{"formula": "In5Al2NP6", "sg": "P1", "case": "Ge atom occupying a P lattice site (site 3 of 6), 1/12 substitution", "xc": "DFT-r2SCAN", "substitution energy [eV]": 2.20}
{"formula": "CrRu2", "sg": "Pnma", "case": "(010) surface, 8.0 Å film", "xc": "N12", "remark": "doubtful: it includes the strain energy of another functional's geometry", "surface energy [J/m2]": 3.00}
{"formula": "La-Ir-Ag-Zn compound La2IrAgZn", "sg": "P-1", "case": "neutral Ag-on-Ir antisite, 30-atom simulation cell, with respect to the elemental phases", "xc": "DFT-HSE06", "remark": "doubtful: it includes the strain energy of another functional's geometry", "formation energy [eV]": 1.36}
{"formula": "zircon-type yttrium chromate(V)", "case": "(110) surface plane, 10.0 Å slab", "xc": "DFT-r2SCAN", "surface energy [J/m2]": 0.82}